Simulation summary

Ta3GeSi5, film, in (001) orientation,, ~13 Å slab cut parallel to {0001} of the hexagonal parent structure, with Pt occupying the outermost Si sites | optB88-vdW | work function Φ 5.1 eV